crystal	system	method	remark	ionisation energy [eV]
germanium diiodide	two-dimensional crystal	r2SCAN+D3(BJ)	-	6.05
HfSSe	two-dimensional crystal, +3.2% uniaxial strain along the shortest lattice vector	DFT (PBE)	-	5.80
MoSe2	sheet, +0.75% biaxial strain in its plane	HSE06@PBE	-	5.46
SnGeSeTe	two-dimensional crystal, +1.6% in-plane uniaxial strain perpendicular to the shortest lattice vector	HSE06@PBE	doubtful: the step to a band edge, which was taken from another method's bands, may not hold here	3.93
SnSeTe	two-dimensional crystal	rSCAN	doubtful	5.79
Hf2TiS6	sheet, -1.5% biaxial strain in its plane	DFT (PBEsol)	-	5.95
indium monoselenide	two-dimensional crystal	DFT (PBE)	-	5.94
indium monosulfide	two-dimensional crystal	MS2	-	6.59
MoTe2	sheet	DFT (PBEsol)	-	4.89
tin disulfide	two-dimensional crystal	rev-vdW-DF2	-	7.08
InSbSeTe2	two-dimensional crystal, lattice fixed to that of BiSbSeTe2	TPSS	-	5.13
ordered In0.5Ga0.5O	two-dimensional crystal	PBE0@PBE	doubtful	8.33
PbFI	two-dimensional crystal, biaxial strain ε∥ = -0.75%	vdW-DF-cx	-	6.46
zirconium nitride bromide	two-dimensional crystal, biaxial strain ε∥ = -1%	TPSS	-	6.25
Sb2SeTe2	two-dimensional crystal, biaxial strain ε∥ = +0.75%	DFT (PBE)	doubtful	5.48
MnBiSbTe4	two-dimensional crystal	DFT-LDA	-	4.65
PbPS3	two-dimensional crystal, lattice fixed to that of SnPS3	SCAN	-	6.37
platinum disulfide	two-dimensional crystal	DFT (PBEsol)	-	6.33
In3Ga3Se4Te2	sheet	r2SCAN meta-GGA	-	5.94
ordered In0.75Ga0.25Te	two-dimensional crystal, biaxial strain ε∥ = +4.5%	DFT-LDA	-	5.48
MnBi2S4	two-dimensional crystal, biaxial strain ε∥ = -1%	AM05	-	5.33
HfSn2SSe5	sheet, -0.75% biaxial strain in its plane	DFT (PBEsol)	-	5.82
ordered W0.5Mo0.5S2	two-dimensional crystal	HSEsol	doubtful: the step to a band edge, which was taken from another method's bands, may not hold here	6.14
Bi3SbTe6	two-dimensional crystal, biaxial strain ε∥ = +2%	DFT (PBEsol)	-	5.35